DFT results

Compound, Symmetry, Method, Result
Zn2Cr5(PO4)6, "P-1, #2", r2SCAN+U, calculated band gap 0.78 eV
V5CoPt4, "P4/mmm, #123", r2SCAN, log moment slope with log volume 5.00; hydrostatic bulk modulus 209 GPa